DFT results

At the r²SCAN+rVV10 with HSE06 band edges level, cubic GaAs (100) on monoclinic ZnAs<sub>2</sub> (100) shows a valence-band offset (film minus the substrate) of -0.273 eV and a conduction-band offset (film minus the substrate) of 0.153 eV.

At the r²SCAN+rVV10 with HSE06 band edges level, monoclinic LaVO<sub>4</sub> (001) on hexagonal CdS (11-20) shows a valence-band offset (film minus the substrate) of -2.17 eV and a conduction-band offset (film minus the substrate) of 0.760 eV.

At the r²SCAN+rVV10 with HSE06 band edges level, cubic BaO (100) on TiO<sub>2</sub> (112) (I4<sub>1</sub>/amd) shows a valence-band offset (film minus the substrate) of 2.97 eV and a conduction-band offset (film minus the substrate) of 2.61 eV.

According to r²SCAN+rVV10 with HSE06 band edges, SiO<sub>2</sub> (001) (P4<sub>1</sub>2<sub>1</sub>2) on aragonite-type LaBO<sub>3</sub> (101) has a valence-band offset (film minus the substrate) of -0.275 eV and a conduction-band offset (film minus the substrate) of 0.547 eV.

According to r²SCAN+rVV10 with HSE06 band edges, rock-salt KF (100) on cubic SrO (100), lattice match 2 has a valence-band offset (film minus the substrate) of -3.46 eV and a conduction-band offset (film minus the substrate) of 0.169 eV.

According to r²SCAN+rVV10 with HSE06 band edges, scheelite CaWO<sub>4</sub> (001) on triclinic HfZrO<sub>4</sub> (001) [baddeleyite (001)] has a valence-band offset (film minus the substrate) of -0.603 eV and a conduction-band offset (film minus the substrate) of -0.391 eV.

According to r²SCAN+rVV10 with HSE06 band edges, P21/c HfO2(10-1) on P4/ncc Sr3SiO5(100), fit 2 has a valence-band offset (film minus the substrate) of -1.10 eV and a conduction-band offset (film minus the substrate) of -1.05 eV.

At the r²SCAN+rVV10 with HSE06 band edges level, Fm-3m SrO(100) on P42/nmc ZrO2(100), fit 3 shows a valence-band offset (film minus the substrate) of 0.174 eV and a conduction-band offset (film minus the substrate) of -0.744 eV.

According to r²SCAN+rVV10 with HSE06 band edges, trigonal MgI<sub>2</sub> (0001) on TiO<sub>2</sub> (100) (P4<sub>2</sub>/mnm) has a valence-band offset (film minus the substrate) of 1.62 eV and a conduction-band offset (film minus the substrate) of 2.38 eV.

According to r²SCAN+rVV10 with HSE06 band edges, F-43m AlAs(110) on F-43m InP(110) has a valence-band offset (film minus the substrate) of -0.204 eV and a conduction-band offset (film minus the substrate) of 0.394 eV.

According to r²SCAN+rVV10 with HSE06 band edges, cubic Li<sub>2</sub>Te (110) on cubic GaN (110) has a valence-band offset (film minus the substrate) of 1.11 eV and a conduction-band offset (film minus the substrate) of 1.03 eV.

At the r²SCAN+rVV10 with HSE06 band edges level, orthorhombic Mg<sub>2</sub>SiO<sub>4</sub> (100) on wurtz-stannite Cu<sub>2</sub>ZnSiS<sub>4</sub> (010), lattice match 2 shows a valence-band offset (film minus the substrate) of -1.32 eV and a conduction-band offset (film minus the substrate) of 2.76 eV.

According to r²SCAN+rVV10 with HSE06 band edges, Fm-3m NaBr(100) on I-42d CuInTe2(001) has a valence-band offset (film minus the substrate) of -1.32 eV and a conduction-band offset (film minus the substrate) of 3.18 eV.

At the r²SCAN+rVV10 with HSE06 band edges level, cubic LiCl (100) on orthorhombic CsS (010), lattice match 3 shows a valence-band offset (film minus the substrate) of -3.32 eV and a conduction-band offset (film minus the substrate) of 1.87 eV.

According to r²SCAN+rVV10 with HSE06 band edges, P63mc GaN(11-20) on F-43m AlP(110) has a valence-band offset (film minus the substrate) of -0.997 eV and a conduction-band offset (film minus the substrate) of -0.0628 eV.

At the r²SCAN+rVV10 with HSE06 band edges level, cubic LiBr (100) on tetragonal Si<sub>3</sub>Ge (112) [diamond structure (110)], lattice match 3 shows a valence-band offset (film minus the substrate) of -2.11 eV and a conduction-band offset (film minus the substrate) of 3.19 eV.

According to r²SCAN+rVV10 with HSE06 band edges, Fm-3m BaF2(110) on Pnnm PtO2(110), fit 3 has a valence-band offset (film minus the substrate) of -2.63 eV and a conduction-band offset (film minus the substrate) of 4.09 eV.

At the r²SCAN+rVV10 with HSE06 band edges level, Fm-3m CaO(100) on C2/m Y2Si2O7(110), fit 2 shows a valence-band offset (film minus the substrate) of 1.07 eV and a conduction-band offset (film minus the substrate) of -0.238 eV.

At the r²SCAN+rVV10 with HSE06 band edges level, cubic ZnSe (110) on cubic ZrO<sub>2</sub> (110) shows a valence-band offset (film minus the substrate) of 2.29 eV and a conduction-band offset (film minus the substrate) of -0.362 eV.

At the r²SCAN+rVV10 with HSE06 band edges level, Pnma NaMgF3(001) on Ima2 Ca2Ga2O5(010) shows a valence-band offset (film minus the substrate) of -3.73 eV and a conduction-band offset (film minus the substrate) of 1.87 eV.

According to r²SCAN+rVV10 with HSE06 band edges, cubic CdF<sub>2</sub> (111) on trigonal SrMg<sub>2</sub>As<sub>2</sub> (0001) has a valence-band offset (film minus the substrate) of -4.54 eV and a conduction-band offset (film minus the substrate) of -1.18 eV.

According to r²SCAN+rVV10 with HSE06 band edges, orthorhombic SrSnO<sub>3</sub> (001) on cubic CdTe (110) has a valence-band offset (film minus the substrate) of -2.51 eV and a conduction-band offset (film minus the substrate) of -0.224 eV.

At the r²SCAN+rVV10 with HSE06 band edges level, R-3c AlF3(01-12) on P42/mnm SnO2(100) shows a valence-band offset (film minus the substrate) of -2.33 eV and a conduction-band offset (film minus the substrate) of 5.57 eV.

According to r²SCAN+rVV10 with HSE06 band edges, hexagonal ZnO (11-20) on rhombohedral Ga<sub>2</sub>O<sub>3</sub> (01-12) has a valence-band offset (film minus the substrate) of 0.545 eV and a conduction-band offset (film minus the substrate) of -1.57 eV.

According to r²SCAN+rVV10 with HSE06 band edges, cubic PbS (100) on tetragonal Ba<sub>2</sub>SnO<sub>4</sub> (001) has a valence-band offset (film minus the substrate) of 2.55 eV and a conduction-band offset (film minus the substrate) of -1.43 eV.

At the r²SCAN+rVV10 with HSE06 band edges level, P42/mnm TiO2(100) on P42/mnm GeO2(100) shows a valence-band offset (film minus the substrate) of 0.219 eV and a conduction-band offset (film minus the substrate) of -0.156 eV.

At the r²SCAN+rVV10 with HSE06 band edges level, cubic AgCl (100) on monoclinic Bi<sub>2</sub>Se<sub>3</sub>O<sub>10</sub> (110), lattice match 2 shows a valence-band offset (film minus the substrate) of 1.98 eV and a conduction-band offset (film minus the substrate) of -0.356 eV.

According to r²SCAN+rVV10 with HSE06 band edges, Pm-3m BaZrO3(100) on F-43m BeTe(110) has a valence-band offset (film minus the substrate) of -0.703 eV and a conduction-band offset (film minus the substrate) of 1.59 eV.

According to r²SCAN+rVV10 with HSE06 band edges, cubic NaCl (100) on tetragonal SrTiN<sub>2</sub> (001) has a valence-band offset (film minus the substrate) of -3.11 eV and a conduction-band offset (film minus the substrate) of 1.66 eV.

At the r²SCAN+rVV10 with HSE06 band edges level, cubic CdF<sub>2</sub> (110) on P-AuBr (001) shows a valence-band offset (film minus the substrate) of -3.12 eV and a conduction-band offset (film minus the substrate) of -0.400 eV.

At the r²SCAN+rVV10 with HSE06 band edges level, cubic CsCl (100) on orthorhombic CsPbBr<sub>3</sub> (010) shows a valence-band offset (film minus the substrate) of -3.11 eV and a conduction-band offset (film minus the substrate) of 1.82 eV.

Measurements on the interface of Al2O3 with Ga2O3 find a conduction band offset of 3.16 eV (Al2O3's edge is the higher, single crystal, Al2O3 by PVD, XPS Kraut method). Measurements on the interface of Ga2O3 with Al2O3 find a valence band offset of 0.7 eV (Ga2O3's edge is the higher, film, Al2O3 by plasma-enhanced ALD). At the r²SCAN+rVV10 with HSE06 band edges level, monoclinic Al<sub>2</sub>O<sub>3</sub> (100) on monoclinic Ga<sub>2</sub>O<sub>3</sub> (100) shows a valence-band offset (film minus the substrate) of 0.484 eV and a conduction-band offset (film minus the substrate) of 2.95 eV.